Calculated properties

PBEsol run on HfNbCAl [P63mc, hexagonal] finished: mean atomic volume = 15 Å³/atom
r2SCAN+SOC run on SrRhGa6 [P4/mmm] finished: mean atomic volume = 19 Å³/atom